Calculated properties

compound  space group  case  theory  remark  result
weberite-type La3TaO7  Cmcm  -0.5% uniaxial strain along [100]  DFT-PBEsol  -  cell volume per atom 14.7 A^3/atom
Mg2In2I3BrCl2  Fmmm  -  MACE-MPA-0 (machine-learned potential)  -  compression modulus 26 GPa
Cu2CdSiSe2Te2  Fmm2  -  MGGAC  -  direction-averaged hole mass m_h (harmonic mean) 0.423 mₑ
Mg2CdHgSe4  I-4  -  DFT-PBEsol  doubtful  static ε_r 10.8
ZnPt2Si2  C2/m  -  DFT-PBEsol  -  longitudinal wave speed c_L in a polycrystal 4.760 km s⁻¹; speed of sound (shear waves, polycrystal) 2.382 km s⁻¹; Θ_D (elastic) 316.6 K
MgZnTe2  R3m  -0.75% biaxial strain in the (0001) plane  PET-OMat-S (machine-learned potential)  -  E_strain 0.819 meV/atom; mean in-plane normal stress in the tension-positive convention -0.560 GPa
SrCaZr2N4  P4mm  -  DFT-r2SCAN  without LO-TO splitting  maximum zone-center phonon frequency (no LO-TO splitting) 748 1/cm
ZrTa2C  P63/mmc  -  PET-OMat-S (machine-learned potential)  -  cell volume per atom 16.3 A^3/atom
NbZrS3Te  P3m1  -  rVV10  without LO-TO splitting  maximum zone-center phonon frequency (no LO-TO splitting) 338 1/cm
CuCoS2  P21/m  -  PET-OMat-S (machine-learned potential)  -  cell volume per atom 16.1 A^3/atom
Cu2TeBr6  R-3  +1.2% uniaxial strain along [1-100]  HSE06+D3  doubtful: two programs disagree under rVV10  lattice constant c 19.90 angstrom
Ba3BrCl5  Amm2  -  MS2  doubtful: it includes the strain energy of another functional's geometry  ΔE_f -2.67 eV/atom
BaPtZn2  R-3m  -  r2SCAN+SOC  -  cell volume per atom 23.8 A^3/atom
hafnium silicate  I41/amd  +1% biaxial strain in the (110) plane  r2SCAN0  -  calculated minimum direct band gap 8.848 eV; E_strain 2.427 meV/atom; mean in-plane normal stress in the tension-positive convention 3.636 GPa
V2MoPd  P4/mmm  -  vdW-DF2  -  electronic DOS in a window of about ±0.2 eV centered on the Fermi energy 1.345 states/eV per atom; average Fermi velocity 2.513 10⁵ m/s
NbTaV  Imma  -  DFT-r2SCAN  -  cell volume per atom 17.0 A^3/atom
La4CoIr3Ge4  I-42m  -  DFT-r2SCAN  -  ΔE_f -0.81 eV/atom
ZrPd2  I4/mmm  -  WC  -  cell volume per atom 16.8 A^3/atom
Pd2Zn3  R-3m  -  vdW-DF-C09  -  electronic DOS in a window of about ±0.2 eV centered on the Fermi energy 0.210 states/eV per atom
Sr2FeO3  Immm  -  DFT (LDA)  -  net spin moment 0.43 μB per atom
SrMoF6  C2/m  -  DFT-HSE06  doubtful  calculated band gap 2.18 eV
Ba2SrIn  P4mm  -  DFT-r2SCAN  -  electron-phonon resistivity at 300 K 102.2 micro-ohm cm
CuAu3Sn4Sb4  P-43m  -  DFT-r2SCAN  -  highest phonon frequency at q = 0 for the cell used in the calculation 123.0 1/cm; excess enthalpy over a mechanical mixture of F-43m AuSnSb and F-43m CuSnSb 7.406 meV/atom
YRuP  P-62m  -  PET-OMat-S (machine-learned potential)  -  elastic stiffness constant C44 92.35 GPa; Voigt-Reuss-Hill Poisson ratio ν_VRH 0.267; longitudinal wave speed c_L in a polycrystal 5.732 km s⁻¹; speed of sound (shear waves, polycrystal) 3.231 km s⁻¹; Θ_D (elastic) 415.9 K